r2SCAN predicts that CsAlF4·2H2O in C2/c, No. 15 has a bulk modulus B_0 of 33 GPa.
r2SCAN gives YbAg2Si2 in I4/mmm, No. 139 an unscreened plasma frequency of 4.39 eV, a Fermi-surface rms average of v_F of 5.70 ×10⁵ m/s, a product of resistivity and mean free path of 14.9 ×10⁻¹⁶ Ω m², a smallest principal plasma frequency of 4.13 eV, a plasma frequency along the direction where it is highest of 4.88 eV and a resistivity–mean free path product along the best axis of 11.8 ×10⁻¹⁶ Ω m².
r²SCAN+rVV10 gives Na3AlTe3 in P21/c a mean Bader atomic volume of sodium of 10.7 Å³, a mean Bader atomic volume of aluminum of 7.8 Å³ and a mean Bader atomic volume of tellurium of 58.0 Å³.
r²SCAN+U gives Rb2PuBr4Cl2 in C2/m, No. 12 an electric field gradient (EFG) V_zz at rubidium nuclei of -1.28 ×10²¹ V/m², an electric field gradient asymmetry η at the rubidium nucleus of 0.07, a magnitude of e²qQ/h at the Rb site of 4.12 MHz, a maximum rubidium nuclear quadrupole resonance (NQR) frequency of 2.06 MHz, an electric field gradient (EFG) V_zz at bromine nuclei of 11.0 ×10²¹ V/m² and an electric field gradient asymmetry η at the bromine nucleus of 0.20.
HSE06 predicts that TaC10N2H10Cl4 in C2/m, No. 12 has a theoretical energy gap of 1.41 eV.
r²SCAN+rVV10 predicts that C2O5F2 in P41212, No. 92 has a CBM effective mass of 4.50 m₀.
r²SCAN + spin-orbit coupling gives RbTlB2Cl8 in P-3, No. 147 a valence-band spin splitting of 0.00 meV, a valence-band spin-splitting strength α_v of 0.00 eV Å, a spin-orbit-induced spin splitting in the conduction band of 0.00 meV and a CB spin-splitting coefficient α of 0.00 eV Å.
r2SCAN predicts that Ca5ZnPb3 in P63/mcm, No. 193 has an electronic density of states at the Fermi level N(E_F) of 0.73 per eV per atom.
r2SCAN predicts that TaNb8 in I4/mmm, No. 139 has an unscreened Drude ħω_p of 7.99 eV, a lowest unscreened intraband plasma energy over electric-field directions of 7.72 eV, an energy of the lowest-lying plasmon of 10.43 eV, a plasmonic quality factor −ε_1/ε_2 at 633 nm of 0.11, a total solar absorptance of an opaque surface of 31 % and a daylight transmittance of a 10 nm film of 24 %.
r2SCAN gives Ca6AuIn2 in P42/mnm, No. 136 a formation energy of -0.53 eV/atom.
r2SCAN predicts that LaCu2PuO2Te2 in P4mm, No. 99 has an energy separation to the next valence band of the same spin of 0.00 eV.
r2SCAN predicts that Pd2SnSb in Pmma has a mean Bader atomic volume of palladium of 19.1 Å³, a mean Bader atomic volume of tin of 20.6 Å³ and a mean Bader atomic volume of antimony of 22.6 Å³.